Simulation summary

When Pt in place of one Cu atom 2.1 Å below the Cu(111) surface is calculated with rev-vdW-DF2 (remark: this method missed its lab check on pure metals), the substitution energy of Pt for Cu relative to bulk Pt and bulk Cu is -0.45 eV and the segregation energy E<sub>seg</sub> with respect to the same type of site at a depth of 4.1 Å (negative if this site is favoured) is 0.13 eV.
When the aqueous equilibrium [PO3(OH)]²⁻ ⇌ [PO4]³⁻ + H⁺ is calculated with ωB97M-V/SMD//B3LYP-D4 with no outer waters and a literature proton hydration energy (remark: this method missed its lab check; the method's mean absolute error on like measurements is 4.1 log units), the pK_a at 25 °C is 21.2 and the standard molar Gibbs energy of reaction at 25 °C is 120.8 kJ mol⁻¹.
We ran rev-vdW-DF2 on a 6-atom Cu cluster on Si(111), with one H on each top Si atom (lowest form found, unreacted with the surface) (remark: the same calculation in r2SCAN+rVV10 missed its lab check; an atom lies within the surface; includes the cost of raising sunken adatoms to the surface; a larger cell may hold a lower, longer shape; rests on an intact structure that is metastable against reacting with the surface) and found that its energy released per atom when isolated adatoms aggregate into the cluster (positive if exothermic) is 0.69 eV and its detachment energy of one atom to an isolated adatom is 1.48 eV.
When bismuth substituting for hafnium (Bi<sub>Hf</sub>) in m-hafnium dioxide (at the chemical-potential limit giving the lowest formation energy, Δμ(Bi) = -1.56 eV, Δμ(Hf) = -9.21 eV (elemental references)) is calculated with r2SCAN with HSE06 band edges (remark: not checked against measurements), the defect formation energy of the +1 charge state for E<sub>F</sub> at the valence band edge is -0.28 eV, the defect formation energy of the 0 charge state for E<sub>F</sub> at the valence band edge is 1.63 eV, the defect formation energy of the -1 charge state for E<sub>F</sub> at the valence band edge is 3.54 eV and the formation energy for E<sub>F</sub> in the middle of the band gap is 0.70 eV.
When Ti(OiPr)4 adsorbed on a free monolayer of MoS2, with one top S in 16 missing (undissociated, 0.72 molecules/nm²) is calculated with rev-vdW-DF2//r2SCAN+rVV10 (remark: not checked against measurements), the adsorbate binding energy E<sub>b</sub> (more negative = stronger binding) is -1.03 eV.
We ran RPBE ΔSCF on r2SCAN+rVV10 geometries on a C atom (in C6H5CoO; bonded to H, 2 C and Co; one of 5 alike) of the adsorbed product of the step CoCp(CO)2 → Co(C5H5)(CO)* + CO* on bare Ir(111) slab (0.98 nm⁻² coverage) (remark: its lab check passed, but had no case like this; the product may have lower forms) and found that its C 1s BE (vs. E<sub>F</sub>, one-point calibration to experiment) is 284.07 eV.
We ran r2SCAN-D4//ωB97X-D3(BJ) on the gas-phase dissociative ionization e⁻ + NbF4 → NbF3 + F⁺ + 2 e⁻ (remark: not checked against measurements; a ground state's spin is unsure) and found that its 0 K thermochemical limit for the reaction is 23.35 eV.
We ran r2SCAN+rVV10 on a 5-layer stack of WS2 in AbA BcB AbA BcB CaC stacking (stacking sequence read from the bottom up, capital letters denote anions) (remark: not checked against measurements) and found that its E<sub>v</sub>(Γ) vs. top-surface vacuum level is -5.390 eV, its layer-resolved VBM weight (layer 1, numbered bottom to top) is 4 %, its layer-resolved VBM weight (layer 2, numbered bottom to top) is 22 %, its layer-resolved VBM weight (layer 3, numbered bottom to top) is 33 %, its layer-resolved VBM weight (layer 4, numbered bottom to top) is 31 % and its layer-resolved VBM weight (layer 5, numbered bottom to top) is 10 %.